First-principles data

Na5PS (space group P4/mmm) by DFT-PBEsol => volume 21.8 Å³/atom